DFT results

Crystal  Symmetry  System  Functional  Remark  Work function [eV]
Ni2In3  -  (0001) film, about 11 Å thick, with Si for the outermost In  GGA-PBEsol  -  5.02
(110)-oriented ZrTi2N2O surface  I4mm  slab thickness = 10.9 Å  r²SCAN  -  2.22
(11-20)-oriented Si2CGe surface  P3m1  slab thickness = 5.1 Å  GGA-PBE  -  4.93
NiSb2  Pnnm  (010) surface, 12.7 Å film  r²SCAN  -  4.64
Ti  -  (0001) film, thickness ≈ 12 Å  GGA-PBEsol  -  3.38
AsGaSe2Te  Cm  sheet, 2 layers  PBEsol+D3(BJ)  doubtful  5.18
(10-10)-oriented SrAg4Sb2 surface  R-3m  slab thickness = 6.8 Å  GGA-PBEsol  -  4.27
(110)-oriented Heusler Co2MnGa surface  -  slab thickness = 4.0 Å  GGA-PBEsol  -  4.68
CoMoS2Se2  Cm  sheet, 1-layer slab  rev-vdW-DF2  -  5.12
(10-10)-oriented RbC8 surface  P6/mmm  slab thickness = 17.2 Å  GGA-PBE  -  2.85
(101)-oriented NbS2 surface  P4_2/mnm  slab thickness = 8.7 Å  GGA-PBE  -  5.31
(11-20)-oriented LaAl2Ge2 surface  P-3m1  slab thickness = 6.5 Å  vdW-DF-C09  -  3.56